Na3V6N11 (P4bm), ε_[100] = -2%, uniaxial by PBEsol => mh* (harmonic average over directions) 1.652 m0, strain energy per atom 1.257 meV atom⁻¹, uniaxial stress (tension positive) -1.428 GPa
half-Heusler TaFeSb, ε_[110] = -3%, uniaxial by PBE => mh* (harmonic average over directions) 1.000 m0, strain energy per atom 10.90 meV atom⁻¹, uniaxial stress (tension positive) -6.519 GPa